Simulation summary

According to r²SCAN, HfZrZn$_{3}$ in No. 63 has a n(Hf 5d) per atom summed over filled states of 3.4, an E$_{F}$-referenced center of mass of the occupied Hf 5d partial DOS of -1.64 eV, a n(Zr 4d) per atom summed over filled states of 3.6, an E$_{F}$-referenced center of mass of the occupied Zr 4d partial DOS of -1.65 eV, a n(Zn 3d) per atom summed over filled states of 9.9 and an E$_{F}$-referenced center of mass of the occupied Zn 3d partial DOS of -7.21 eV.

At the r²SCAN level, Mn3Zn in P4/mmm shows a n(Mn 3d) per atom summed over filled states of 5.6, an E$_{F}$-referenced center of mass of the occupied Mn 3d partial DOS of -3.47 eV, a n(Zn 3d) per atom summed over filled states of 9.9 and an E$_{F}$-referenced center of mass of the occupied Zn 3d partial DOS of -7.58 eV.

At the r²SCAN level, Sc$_{3}$GeTe$_{2}$ in No. 70 shows a n(Sc 3d) per atom summed over filled states of 1.8, an E$_{F}$-referenced center of mass of the occupied Sc 3d partial DOS of -2.68 eV, a n(Ge 4s) per atom summed over filled states of 1.5, an E$_{F}$-referenced center of mass of the occupied Ge 4s partial DOS of -8.76 eV, a n(Ge 4p) per atom summed over filled states of 3.5 and an E$_{F}$-referenced center of mass of the occupied Ge 4p partial DOS of -2.26 eV.

At the r²SCAN level, IrSnP in No. 14 shows a n(P 3p) per atom summed over filled states of 3.4 and an E$_{F}$-referenced center of mass of the occupied P 3p partial DOS of -4.15 eV.

At the r2SCAN+rVV10 level, SrPb$_{3}$I$_{2}$Br$_{6}$ in No. 12 shows a n(Pb 6s) per atom summed over filled states of 2.0, a normalized first moment of the occupied Pb 6s projected density of states about the VBM of -6.68 eV, a n(Pb 6p) per atom summed over filled states of 1.4, a n(I 5p) per atom summed over filled states of 5.3, a normalized first moment of the occupied I 5p projected density of states about the VBM of -1.21 eV and a n(Br 4p) per atom summed over filled states of 5.5.

According to r²SCAN, SrLa$_{7}$Cu$_{4}$Sn$_{4}$O$_{24}$ in No. 6 has a n(Sn 5s) per atom summed over filled states of 0.6, an E$_{F}$-referenced center of mass of the occupied Sn 5s partial DOS of -7.25 eV, a n(Sn 5p) per atom summed over filled states of 0.9, an E$_{F}$-referenced center of mass of the occupied Sn 5p partial DOS of -4.63 eV, a n(O 2p) per atom summed over filled states of 5.0 and an E$_{F}$-referenced center of mass of the occupied O 2p partial DOS of -2.91 eV.

At the r2SCAN+rVV10 level, C$_{10}$H$_{18}$Cu$_{2}$N$_{4}$O$_{10}$ in No. 2 shows a n(C 2p) per atom summed over filled states of 2.3, a normalized first moment of the occupied C 2p projected density of states about the VBM of -5.73 eV, a n(O 2p) per atom summed over filled states of 4.8 and a normalized first moment of the occupied O 2p projected density of states about the VBM of -4.03 eV.

According to r²SCAN, BaRhSi$_{3}$ in No. 107 has a n(Ba 5p) per atom summed over filled states of 5.9, an E$_{F}$-referenced center of mass of the occupied Ba 5p partial DOS of -12.77 eV, a n(Rh 4d) per atom summed over filled states of 8.5, an E$_{F}$-referenced center of mass of the occupied Rh 4d partial DOS of -2.76 eV, a n(Si 3p) per atom summed over filled states of 2.9 and an E$_{F}$-referenced center of mass of the occupied Si 3p partial DOS of -3.27 eV.

According to r²SCAN, ScMgZnSn in No. 47 has a n(Sn 5p) per atom summed over filled states of 3.7 and an E$_{F}$-referenced center of mass of the occupied Sn 5p partial DOS of -3.02 eV.

According to r²SCAN, Mn$_{6}$Co$_{5}$Ru in No. 71 has a n(Mn 3d) per atom summed over filled states of 5.7, an E$_{F}$-referenced center of mass of the occupied Mn 3d partial DOS of -2.22 eV, a n(Co 3d) per atom summed over filled states of 7.9, an E$_{F}$-referenced center of mass of the occupied Co 3d partial DOS of -1.84 eV, a n(Ru 4d) per atom summed over filled states of 7.3 and an E$_{F}$-referenced center of mass of the occupied Ru 4d partial DOS of -3.17 eV.

At the r²SCAN level, Ti$_{2}$RuCu in No. 123 shows a n(Ti 3d) per atom summed over filled states of 2.9, an E$_{F}$-referenced center of mass of the occupied Ti 3d partial DOS of -2.23 eV, a n(Ru 4d) per atom summed over filled states of 7.4, an E$_{F}$-referenced center of mass of the occupied Ru 4d partial DOS of -3.09 eV, a n(Cu 3d) per atom summed over filled states of 9.6 and an E$_{F}$-referenced center of mass of the occupied Cu 3d partial DOS of -3.55 eV.

According to r²SCAN, SrCa$_{2}$MgRh in No. 123 has a n(Rh 4d) per atom summed over filled states of 9.1 and an E$_{F}$-referenced center of mass of the occupied Rh 4d partial DOS of -1.95 eV.

At the r²SCAN level, ErTiGe in No. 129 shows a n(Er 5d) per atom summed over filled states of 2.1, an E$_{F}$-referenced center of mass of the occupied Er 5d partial DOS of -1.99 eV, a n(Ti 3d) per atom summed over filled states of 2.9, an E$_{F}$-referenced center of mass of the occupied Ti 3d partial DOS of -1.38 eV, a n(Ge 4s) per atom summed over filled states of 1.3 and an E$_{F}$-referenced center of mass of the occupied Ge 4s partial DOS of -8.71 eV.

According to r2SCAN+rVV10, C$_{16}$H$_{19}$I$_{3}$N$_{2}$ in No. 12 has a n(C 2p) per atom summed over filled states of 2.8, a normalized first moment of the occupied C 2p projected density of states about the VBM of -5.75 eV, a n(H 1s) per atom summed over filled states of 0.7, a normalized first moment of the occupied H 1s projected density of states about the VBM of -6.37 eV, a n(N 2p) per atom summed over filled states of 2.8 and a normalized first moment of the occupied N 2p projected density of states about the VBM of -5.95 eV.

At the r²SCAN level, Sr$_{2}$Ca$_{3}$Pd$_{2}$ in No. 12 shows a n(Pd 4d) per atom summed over filled states of 9.7 and an E$_{F}$-referenced center of mass of the occupied Pd 4d partial DOS of -2.88 eV.

According to r2SCAN+rVV10, Ag$_{2}$HgSI$_{2}$ in No. 36 has a n(I 5p) per atom summed over filled states of 5.5 and a normalized first moment of the occupied I 5p projected density of states about the VBM of -2.12 eV.

According to r²SCAN, Y$_{5}$Sc in No. 8 has a n(Y 4d) per atom summed over filled states of 2.1, an E$_{F}$-referenced center of mass of the occupied Y 4d partial DOS of -1.00 eV, a n(Sc 3d) per atom summed over filled states of 1.7 and an E$_{F}$-referenced center of mass of the occupied Sc 3d partial DOS of -0.83 eV.

According to r2SCAN+rVV10, BaMgAgSb$_{2}$ in No. 119 has a n(Ba 5p) per atom summed over filled states of 6.0, an E$_{F}$-referenced center of mass of the occupied Ba 5p partial DOS of -13.89 eV, a n(Ag 4d) per atom summed over filled states of 9.9, an E$_{F}$-referenced center of mass of the occupied Ag 4d partial DOS of -4.79 eV, a n(Sb 5s) per atom summed over filled states of 1.8 and an E$_{F}$-referenced center of mass of the occupied Sb 5s partial DOS of -9.24 eV.

According to r2SCAN+rVV10, CaPb$_{2}$SnBr$_{8}$ in No. 10 has a n(Br 4p) per atom summed over filled states of 5.5 and a normalized first moment of the occupied Br 4p projected density of states about the VBM of -2.33 eV.

According to r2SCAN+rVV10, C$_{11}$H$_{13}$NO$_{3}$S in No. 2 has a n(N 2p) per atom summed over filled states of 3.4, a normalized first moment of the occupied N 2p projected density of states about the VBM of -4.90 eV, a n(S 3p) per atom summed over filled states of 1.5 and a normalized first moment of the occupied S 3p projected density of states about the VBM of -7.35 eV.

At the r²SCAN level, Ba8Sr2Au in C2/m shows a n(Ba 5p) per atom summed over filled states of 6.0, an E$_{F}$-referenced center of mass of the occupied Ba 5p partial DOS of -14.72 eV, a n(Au 5d) per atom summed over filled states of 9.8 and an E$_{F}$-referenced center of mass of the occupied Au 5d partial DOS of -4.97 eV.

At the r²SCAN level, Rb$_{5}$LaMo$_{4}$O$_{16}$ in No. 10 shows a n(Mo 4d) per atom summed over filled states of 3.4, a normalized first moment of the occupied Mo 4d projected density of states about the VBM of -3.31 eV, a n(O 2p) per atom summed over filled states of 4.8 and a normalized first moment of the occupied O 2p projected density of states about the VBM of -1.64 eV.

At the r²SCAN level, CsSb2F11 in P21/c shows a n(F 2p) per atom summed over filled states of 5.6 and a normalized first moment of the occupied F 2p projected density of states about the VBM of -1.29 eV.

According to r²SCAN, Mn$_{2}$Rh$_{3}$Ir$_{3}$ in No. 47 has a n(Mn 3d) per atom summed over filled states of 5.5, an E$_{F}$-referenced center of mass of the occupied Mn 3d partial DOS of -2.78 eV, a n(Rh 4d) per atom summed over filled states of 8.2, an E$_{F}$-referenced center of mass of the occupied Rh 4d partial DOS of -2.94 eV, a n(Ir 5d) per atom summed over filled states of 7.9 and an E$_{F}$-referenced center of mass of the occupied Ir 5d partial DOS of -3.31 eV.